Computed values

Formula	Space group	Method	Remark	Energy of formation [eV/atom]
CaMnFeC2	Fdd2	PET-OMat-S (machine-learned potential)	-	-0.18
Bi2CuO4	P4/ncc	r2SCAN+rVV10	not the ground state	-1.21